Computed values

A neutral Mo vacancy (site 2 of 2) in Nb5Mo3 in P4/mmm (32-atom cell) was studied in HISS, where its density of states N(E) averaged over approximately E_F ± 0.4 eV equals 0.729 states/eV per atom.
Within DFT-r2SCAN, Co substituting for Cu in CsNpCuS3 in Cmcm (1 in 6) (remark: doubtful: it includes the strain energy of another functional's geometry) is found to have an energy of substitution of 0.53 eV.
Within DFT-PBEsol, Ga₉SrZn₃ in P1̄ is found to have a density of states N(E) averaged over approximately E_F ± 0.4 eV of 0.348 states/eV per atom.
A thin film exposing the (001) face of Pd₂Ti (about 9 Å thick, with Pt for the outermost Pd) was studied in DFT-PBEsol, where its density of states N(E) averaged over approximately E_F ± 0.2 eV equals 1.099 states/eV per atom.
Within DFT-r2SCAN, germanium substituting for gallium (Ge_Ga) (site 2 of 4) in As₇Ga₈P in R3 (1 in 16) is found to have an energy of substitution of 1.12 eV.
Within vdW-DF2, Sn substituting for Ge in BaNi2Ge in P63/mmc (1 in 8) is found to have a density of states N(E) averaged over approximately E_F ± 0.4 eV of 0.734 states/eV per atom.
C₄N₈SiSn in P4̄3m was studied in PET-MAD-S 1.6 (machine-learned potential), where its highest Gamma-point phonon wavenumber of the calculated cell equals 2358 cm-1.
Silicon substituting for gallium (Si_Ga) (site 2 of 3) in Au₃Ga₄SbSr₂ in C222 (1 in 12) was studied in DFT-HSE06, where its density of states N(E) averaged over approximately E_F ± 0.4 eV equals 0.308 states/eV per atom.
Experimentally, Hf5ZnSb3 (P63/mcm) has a = 8.514, c = 5.747 Å (Hf5Sn3Cu type). Within DFT-r2SCAN, Hf5ZnSb3 in P63/mcm is found to have an a of 8.564 Å and a unit-cell parameter c of 5.740 Å.
An atomically thin sheet of scandium oxychloride in Pmmn (2 layers) was studied in r2SCAN+rVV10, where its E_vac − E_VBM equals 8.69 eV.
Te substituting for Br in Li5NBr2 in Immm (1 in 8) was studied in DFT-PBEsol, where its total spin magnetic moment of the cell equals 1 μ_B and its largest local magnetic moment (spin contribution) equals 0.206 μ_B.
WMo3Cu2Al10 in Cmmm was studied in DFT-HSE06, where its density of states N(E) averaged over approximately E_F ± 0.4 eV equals 0.077 states/eV per atom.
Within optB88-vdW, Ru substituting for Ir in Ca2Ir2GaAl in C2/c (1 in 8) is found to have a density of states N(E) averaged over approximately E_F ± 0.4 eV of 0.419 states/eV per atom.
La₂MgMnO₆(112̄0) surface in R3̄ (8.2 Å film) was studied in DFT-PBEsol, where its EA equals 4.22 eV.
A neutral gold-on-cadmium antisite (Au_Cd) in AuCdCs₂O in P1̄ (30-atom cell) was studied in DFT-r2SCAN, where its mean outward NN displacement Δr around the defect equals 0.519 Å and its maximum atomic displacement in the host lattice equals 1.110 Å.
Within DFT-r2SCAN, a (100) film of Ta4Co5 (about 12 Å thick ({110} on the underlying cubic axes), with Ru for the outermost Co) is found to have a density of states N(E) averaged over approximately E_F ± 0.2 eV of 0.825 states/eV per atom.
Hg substituting for In (next to 1 As and 3 P) in In2GaP2As in Cm (1 in 12) was studied in DFT-HSE06 (remark: doubtful: it includes the strain energy of another functional's geometry), where its energy of substitution equals 1.77 eV.
Within DFT-r2SCAN, BCrO₄ in I4̄ is found to have an enthalpy of formation of -2.03 eV/atom.
Within SCAN+rVV10, Mn substituting for Cr (site 1 of 4) in KCr3S5 in C2/m (1 in 12) (remark: not the ground state) is found to have a calculated largest energy gap near the Fermi level of 0.459 eV and a calculated occupied-unoccupied gap of 0.459 eV.
Within DFT-r2SCAN, Se₅TaTe₃W₃ in P3m1 is found to have a density of states N(E) averaged over approximately E_F ± 0.4 eV of 0.242 states/eV per atom.
Al substituting for Si (site 3 of 4) in SnSi7Ge8 in P-4m2 (1 in 14) was studied in DFT (LDA), where its calculated occupied-unoccupied gap equals 0.000 eV.
Within DFT-r2SCAN, C₂Si₃Sn₃ in Pmm2 is found to have a density of states N(E) averaged over approximately E_F ± 0.4 eV of 0.153 states/eV per atom.
Platinum substituting for palladium (Pt_Pd) in Cl₆Cs₂PbPd in Fm3̄m (1 in 4) was studied in MS2, where its density of states N(E) averaged over approximately E_F ± 0.4 eV equals 0.369 states/eV per atom.
Fe substituting for Zn in Hg2Zn2Se3Te in P-4m2 (1 in 8) was studied in DFT-r2SCAN, where its a equals 4.238 Å, its unit-cell parameter c equals 12.16 Å, its average nearest-neighbor distance at the 4-coordinate dopant site equals 2.485 Å and its relative variation of the volume per atom equals 0.143 %.
MoNbTa₂W₆ in Amm2 was studied in optB86b-vdW (remark: doubtful: it includes the strain energy of another functional's geometry), where its ΔE_mix vs. Fmm2 TaW₃Mo and Fmm2 TaW₃Nb equals -16.28 meV/atom.
Within DFT-PBEsol, AgAl₂Cu₃ in P3m1 (remark: without LO-TO splitting) is found to have a highest phonon wavenumber at q = 0 (without LO–TO splitting) of 316 cm-1.
Antimony substituting for zinc (Sb_Zn) (site 2 of 2) in Cd₂Hg₃Te₈Zn₃ in P4̄ (1 in 6) was studied in PET-OMAD-S (machine-learned potential), where its energy of substitution equals 1.77 eV.
Within DFT-r2SCAN, lead substituting for silver (Pb_Ag) (4-fold site) in Ag₃Ba₂PdSb₄ in P4̄m2 (1 in 12) is found to have a density of states N(E) averaged over approximately E_F ± 0.4 eV of 0.417 states/eV per atom.
The (110) surface of MgGeN2 in I-42d (6.6 Å film) was studied in DFT-PBEsol, where its E_surf equals 1.86 J m⁻².
Be₂Hf in Cmmm was studied in DFT-PBEsol, where its V/N equals 12.8 Å3/atom.
Within HSE12s, SbSc₂Te in P6₃/mmc is found to have a calculated energy band gap of 0.00 eV.
Within DFT-HSE06, a neutral iron-on-beryllium antisite (Fe_Be) (12-fold site) in Be₁₂Fe in I4/mmm (52-atom cell, Be-rich) (remark: doubtful: it includes the strain energy of another functional's geometry) is found to have a ΔE_f of -3.46 eV.